First-principles data

With r2SCAN meta-GGA, we obtain for NaNbMoO₆ (P2₁) a density of 4.49 g/cm³, an energy above competing phases of 36 meV/atom and a cohesive energy of 5.79 eV/atom.